Q: What does r2SCAN+SOC give for Ta substituting for Zr in HfZr2TiSi8 in Amm2 (1 in 8)?
A: The density of electronic states g(E) within roughly 0.4 eV on either side of the Fermi level is 0.283 states/eV per atom.